Computed values

According to DFT-PBEsol, the (11-20) facet of rhombohedral NiPdSi4 (R-3m) (3.9 Å film) has a work function of 4.5 eV.
At the DFT-PBEsol level, the (001) facet of bcc Fe (Im-3m) (7.1 Å film) shows a work function of 3.4 eV. Experiment gives the (001) surface of Fe (Im-3m) a work function of 4.68 eV (bcc, single crystal, (001) face).
At the DFT-r2SCAN level, the (110) facet of cubic InAgLi2 (F-43m) (4.6 Å film) shows a work function of 3.4 eV.
At the DFT-r2SCAN level, the (001) facet of monoclinic NiPdGeSi (P21) (16.7 Å film) shows a work function of 4.5 eV.